DFT results

TiTaN2 (I41/amd, #141), neutral Ti vacancy (V_Ti), reference state for the removed atom: pure Ti by RPBE on rescaled r2SCAN geometries (remark: not checked against measurements; the real crystal is probably full of vacancies, unlike this ideal one) -> defect formation energy 1.03 eV
Ti3SiC2 (P63/mmc, #194), neutral Si vacancy (V_Si), reference state for the removed atom: pure Si by r²SCAN (remark: not checked against measurements) -> defect formation energy 2.00 eV